Formula, Space group, Method, ΔH_f [eV per atom]
SrNi2Si2, Cmcm, r2SCAN, -0.6